{"compound": "tetragonal Be4B (tetraberyllium boride)", "space_group": "P4/nmm", "method": "r²SCAN", "total magnetic moment per atom [μB/atom]": 0.0}